First-principles data

1. amorphous In-Zn oxide (In:Zn = 1:2), O atom (bonded to 2 In and 2 Zn; 3.02 Å from the defect) at an O vacancy holding one H (charge +1; as H on metal; the missing O was bonded to 2 In and 2 Zn; nearest metals Zn at 2.0 Å, In at 2.1 Å, Zn at 2.1 Å, In at 2.5 Å and Zn at 2.9 Å): HSE06 on r2SCAN geometries (remark: such values missed their lab check; a learned potential made the glass; the sign means little, as η is near 1) ¹⁷O quadrupole coupling C_Q (eQV_zz/h) 2.97 MHz
2. adlayer of TiCp on Si/Ti-terminated Ti5Si3(0001), 1.44 nm² cell: rev-vdW-DF2 (remark: not checked against measurements; the program warned about an electronic state) mean energy of formation per adsorbate from Ti(s), CH4(g) and H2(g) at 0.7 per nm² 3.22 eV, mean energy of formation per adsorbate from Ti(s), CH4(g) and H2(g) at 1.4 per nm² 3.22 eV, mean energy of formation per adsorbate from Ti(s), CH4(g) and H2(g) at 2.8 per nm² 3.31 eV
3. near-interface carbon interstitial in SiO2/4H-SiC(11-20), 4.6 Å into the amorphous SiO2 from interface 2, bonded to 1 O + 1 Si at charge +2, bonded to 1 O + 2 Si at charge -2: TASK (remark: one site in one model; a metastable level in HSE06; includes a wider rearrangement of the stack; the same calculation in HSE06 missed its lab check) (+1/0) charge transition level above the VBM of 4H-SiC 0.14 eV
4. a-InGaZnO (In:Ga:Zn = 2:1:3), O atom (bonded to 2 Ga and 1 Zn; 3.43 Å from the defect) at interstitial H (charge +1; as a hydroxyl; nearest metals Ga at 2.5 Å, In at 2.5 Å, Ga at 2.8 Å, Zn at 2.9 Å and In at 2.9 Å): HSE06 on r2SCAN geometries (remark: such values missed their lab check; a learned potential made the glass; the sign means little, as η is near 1) ¹⁷O quadrupole coupling C_Q (eQV_zz/h) -4.16 MHz
5. beta-Si3N4 (P63/m), Al on Si's site next to C on Si's site, net spin 1 μB at charge 0 and 0 μB at charge -1, in a metastable form at charge -1: HISS (remark: such values missed their lab check) reorganization energy in charge state 0, from the optimized geometry of charge state -1 0.99 eV, HR factor, q = 0, starting at the q = -1 geometry 13, effective phonon energy at charge 0, 0/-1 configuration coordinate 67 meV, reorganization energy in charge state -1, from the optimized geometry of charge state 0 1.05 eV, HR factor, q = -1, starting at the q = 0 geometry 13, effective phonon energy at charge -1, 0/-1 configuration coordinate 73 meV
6. fragmentation of surface-bound Co(CH2CHCH2)(CO)3 into Co(CH2CHCH2)(CO)2 and CO adsorbates on Si-terminated CoSi2(111) after preadsorption of 6.1 × 10¹⁴ Co atoms/cm², 1.49 nm² cell: rev-vdW-DF2 (remark: this method missed its lab check on clean surfaces' barriers; a bond is so stretched that an adsorbate may be little more than its pieces; the barrier may be far too high, as the path may not begin at the reactant's lowest pose) activation energy (Ea) relative to the adsorbed reactant state 0.52 eV
7. antipolar orthorhombic (Pbca) HfO2 with Al on 6.25% of the cation sites and Ta on 6.25% of the cation sites, clamped to the polar phase's (001) plane at 0% biaxial strain, in its own lowest orientation, one quasi-random Hf28Al2Ta2O64 cell: LDA (remark: not checked against measurements) relative energy (polar Pca2_1 film = 0) 2.2 meV per formula unit
8. a-InGaZnO (In:Ga:Zn = 2:1:2), O atom (bonded to 2 In and 1 Ga; 3.98 Å from the defect) at an O vacancy holding one H (charge -1; as H on metal; the missing O was bonded to 3 In and 1 Ga; nearest metals Ga at 1.8 Å, In at 2.2 Å, In at 2.4 Å, In at 2.5 Å and Ga at 3.4 Å): HSE06 on r2SCAN geometries (remark: such values missed their lab check; a learned potential made the glass; it may ionize in a larger cell; metals trap two of the electrons, and in HSE06 such forms are almost never as stable as charge +1) ¹⁷O quadrupole coupling C_Q (eQV_zz/h) 6.17 MHz
9. clean InP(110) surface, etch step *PH2 + *PH → *P + PH3(g) (PH3 forming from PH2 and a neighbouring PH; once the site has reacted with 3 HBr), 1.47 nm² cell: HSE06-D3(BJ)//r2SCAN+rVV10 (remark: not checked against measurements; a higher saddle may lie on the way; the initial surface may have a lower form; the reference surface relaxed to a lower form; the saddle covers only a later part of the step) Ea 0.96 eV
10. monoclinic (P21/c) Hf0.5Zr0.5O2 with Tm on 12.5% of the cation sites and compensating vacancies on 3.12% of the O sites, stress-free, one quasi-random Hf14Zr14Tm4O62 cell: r2SCAN average clamped static dielectric constant 18.4, smallest principal static relative permittivity, strain-clamped 15.9, intermediate principal value of the clamped static dielectric tensor 18.8, ε_max^S (static, largest principal value) 20.4
11. bare GaN(10-10), ordered monolayer of the carboxylic acid C3H6O2 (R-COOH → RCOO* + H*, R = ethyl, H* on a surface anion), 2.43 molecules per nm², 2 per cell: r2SCAN+rVV10 on rev-vdW-DF2 geometries (remark: this kind of calculation missed its lab check; such changes were mostly too negative) Φ_coated − Φ_uncoated (step in E_vac at zero band bending) -1.36 eV
12. gaseous PtBr4, name: platinum tetrabromide: G0W0@ωB97X-D3(BJ)//ωB97X-D3(BJ) (remark: not checked against measurements; a ground state's spin is unsure) binding energy of the occupied level numbered 19 from the HOMO, degenerate sets counted once 24.1 eV, binding energy of the occupied level numbered 20 from the HOMO, degenerate sets counted once 24.1 eV, binding energy of the occupied level numbered 21 from the HOMO, degenerate sets counted once 24.8 eV